- WTa2B2 [Pmmn, No. 59]: r²SCAN magnetization M 0.00 μB per atom
- tri-α-PbO2-type zinc tantalate: r²SCAN magnetization M 0.00 μB per atom
- Cs2TeSe2 [Cmc21, No. 36]: r²SCAN+rVV10 magnetization M 0.00 μB per atom
- Mg18GeSe6S13 [P1, No. 1]: r²SCAN+rVV10 magnetization M 0.00 μB per atom
- Sc4Ni5Mg10O21 [C2/m, No. 12]: HSE (remark: the magnetic order is undecided) magnetization M 0.05 μB per atom
- Si15As16P2S15 [P1, No. 1]: rev-vdW-DF2 magnetization M 0.00 μB per atom
- In3N [Pm-3m, No. 221]: r²SCAN magnetization M 0.00 μB per atom
- AlGa26NbTi8BaO5 [Amm2, No. 38]: r²SCAN magnetization M 0.00 μB per atom
- Co5Ge [C2/m, No. 12]: r²SCAN magnetization M 1.38 μB per atom
- Mn3N [Pmma, No. 51]: r²SCAN magnetization M 0.04 μB per atom
- HfMgAs2 [Fd-3m, No. 227]: r²SCAN magnetization M 0.00 μB per atom
- Ca3Mg3Al10Te20 [R3]: r²SCAN magnetization M 0.00 μB per atom